DFT results

Within DFT (r2SCAN), Pd7Ga2Sn (I4/mmm) is found to have a calculated E_gap of 0.00 eV.
SrVH2O (#140) was studied in DFT (r2SCAN), where its calculated E_gap equals 1.57 eV.